First-principles data

HSE06-D3(BJ)//r2SCAN+rVV10 run on dimerized silicon (100)-(2×1) with one Si–H bond per dimer atom, reaction Si-H* + SiH2(NEt2)2 → Si-NEt2* + SiH3(NEt2) (ligand's swap with surface hydrogen), 1.18 nm² cell (remark: crowded by its periodic images; its k-points omit Γ, so the gap may be too wide) finished: calculated transition-state bandgap of the thin slab with surface states included = 2.10 eV
HSE06-D3(BJ)//r2SCAN+rVV10 run on (101) surface of α-cristobalite SiO2 with 4.9 Q³ silanols per nm², reaction O-H* + Si2Cl6 + NH3 → O-Si(SiCl3)Cl2* + NH3·HCl (first ligand exchange; SiCl3 = trichlorosilyl), 1.63 nm² cell (remark: the saddle covers only part of the step) finished: calculated transition-state bandgap of the thin slab with surface states included = 5.90 eV
HSE06-D3(BJ)//r2SCAN+rVV10 run on (111) surface of germanium with every outermost atom terminated by a single hydrogen atom, etch step (*Ge)SiH2(OH) + HF(g) + H2O(g) → *GeH + H2O(g) + SiH2F(OH)(g) (HF breaking the last Si-Ge back bond, with H2O as the proton's relay), 1.25 nm² cell (remark: its k-points omit Γ, so the gap may be too wide) finished: calculated electronic band gap of the thin slab prior to the step, with surface states included = 1.82 eV, highest occupied orbital energy of the initial slab on the absolute vacuum scale = -5.03 eV, LUMO level of the slab before the etch step (E_vac = 0) = -3.21 eV, calculated thin-slab E_gap incl. surface states after reaction and desorption of any volatile product = 1.82 eV, slab HOMO energy vs. vacuum after reaction, with any gas-phase product removed = -4.87 eV, E_LUMO − E_vac of the slab (after the step, any gaseous product desorbed) = -3.05 eV
HSE06-D3(BJ)//r2SCAN+rVV10 run on H-terminated Si0.5Ge0.5(100)-(2×1) with one H per dimer atom, etch step (*Ge)2(*SiH)Ge(OH) + H2O(g) + H2O(g) → (*Ge)(*SiH)Ge(OH)2 + *GeH + H2O(g) (H2O breaking the Ge-Ge back bond, with a second H2O as the proton's relay), 1.22 nm² cell (remark: its k-points omit Γ, so the gap may be too wide; one random arrangement of the alloy) finished: calculated electronic band gap of the thin slab prior to the step, with surface states included = 2.03 eV, highest occupied orbital energy of the initial slab on the absolute vacuum scale = -5.42 eV, LUMO level of the slab before the etch step (E_vac = 0) = -3.39 eV, calculated transition-state bandgap of the thin slab with surface states = 1.96 eV, calculated thin-slab E_gap incl. surface states after reaction and desorption of any volatile product = 2.16 eV, slab HOMO energy vs. vacuum after reaction, with any gas-phase product removed = -5.28 eV
r2SCAN+rVV10 run on β-Si3N4(10-10) with 4.5 × 10¹⁴ NH2/cm² and 4.5 × 10¹⁴ NH/cm², etch step (*N)Si(OH)3 + H2O(g) + H2O(g) → *NH + H2O(g) + Si(OH)4(g) (H2O breaking the last Si-N back bond, with a second H2O as the proton's relay; once the site has reacted with 2 H2O; the site also has a dative bond to *NH2), 1.32 nm² cell finished: calculated electronic band gap of the thin slab prior to the step, with surface states included = 4.07 eV, calculated thin-slab E_gap incl. surface states after reaction and desorption of any volatile product = 4.01 eV
HSE06-D3(BJ)//r2SCAN+rVV10 run on α-Al2O3(0001) covered by 5.1 terminal F and 5.1 bridging F atoms per nm², etch step *AlF + *O + HF(g) → *AlF-F + *O-H (HF splitting its H-F bond), at a site with one Al that starts bonded to O at 1.78, O at 1.80, O at 1.88, O at 1.92, O at 1.97 and F at 1.89 Å, 1.37 nm² cell finished: calculated electronic band gap of the thin slab prior to the step, with surface states included = 7.61 eV, highest occupied orbital energy of the initial slab on the absolute vacuum scale = -11.19 eV, LUMO level of the slab before the etch step (E_vac = 0) = -3.59 eV
HSE06-D3(BJ)//r2SCAN+rVV10 run on GaN(10-10) surface with one terminal Ga-F bond per top-layer Ga and one terminal N-H bond per top-layer N, etch step *Ga + *NH + HF(g) + NH3(g) → *Ga-F + *NH-H + NH3(g) (HF splitting its H-F bond over Ga and NH, with NH3 as the proton's relay), 0.99 nm² cell (remark: the saddle covers only a later part of the step) finished: calculated transition-state bandgap of the thin slab with surface states = 3.85 eV
HSE06-D3(BJ)//r2SCAN+rVV10 run on clean GaP(001)-(2×4), heterodimer-terminated, reaction Si2H6(g) → SiH3* + SiH3* (dissociative adsorption; SiH3 goes to the Ga atom and SiH3 to the P atom) at the two atoms of one dimer (bare Ga and bare P), 2.36 nm² cell (remark: its k-points omit Γ, so the gap may be too wide) finished: calculated thin-slab band gap with surface states for the starting surface = 1.94 eV, top of the slab's occupied states referenced to vacuum before the step = -5.05 eV, vacuum-aligned lowest empty level of the slab before the surface reaction = -3.12 eV, calculated transition-state bandgap of the thin slab with surface states included = 1.54 eV
HSE06-D3(BJ)//r2SCAN+rVV10 run on hydroxylated HfO2(-111) of the monoclinic phase, with 2.3 terminal and 2.3 bridging OH groups per nm², reaction O-H* + O-SiCl3* → (O)2SiCl2* + HCl (later ligand exchange; following O-H* + SiCl4 → O-SiCl3* + HCl; the grafted Si is bonded to two O of the surface), 1.31 nm² cell finished: calculated thin-slab band gap with surface states for the starting surface = 5.60 eV, top of the slab's occupied states referenced to vacuum before the step = -8.20 eV, vacuum-aligned lowest empty level of the slab before the surface reaction = -2.60 eV
HSE06-D3(BJ)//r2SCAN+rVV10 run on clean AlN(11-20) surface, reaction SiH2Cl2(g) → SiH2Cl* + Cl* (dissociative adsorption; SiH2Cl goes to the N atom and Cl to the Al atom) at two bonded surface atoms (bare Al and bare N), 1.07 nm² cell (remark: its k-points omit Γ, so the gap may be too wide) finished: calculated thin-slab band gap with surface states for the starting surface = 4.75 eV, top of the slab's occupied states referenced to vacuum before the step = -6.55 eV, vacuum-aligned lowest empty level of the slab before the surface reaction = -1.80 eV, calculated band gap Eg of the thin slab with its surface states in the product-adsorbed configuration = 4.31 eV
HSE06-D3(BJ)//r2SCAN+rVV10 run on H-terminated 4H-SiC(0001) (one H per surface Si atom), etch step (*C)3SiH + Cl(g) → (*C)3Si• + HCl(g) (Cl• taking H), 0.98 nm² cell (remark: on the hexagonally stacked one of this polytype's two terraces) finished: calculated electronic band gap of the thin slab prior to the step, with surface states included = 3.44 eV, highest occupied orbital energy of the initial slab on the absolute vacuum scale = -6.51 eV, LUMO level of the slab before the etch step (E_vac = 0) = -3.07 eV, calculated thin-slab E_gap incl. surface states after reaction and desorption of any volatile product = 2.21 eV, slab HOMO energy vs. vacuum after reaction, with any gas-phase product removed = -5.64 eV, E_LUMO − E_vac of the slab (after the step, any gaseous product desorbed) = -3.43 eV